- ordered W0.5Mo0.5, slab cut parallel to the (100) plane, ≈8 Å thick, Mo → Nb substitution at the outermost Mo sites: GGA-PBEsol density of states within about 0.2 eV of the Fermi energy 1.131 states/eV per atom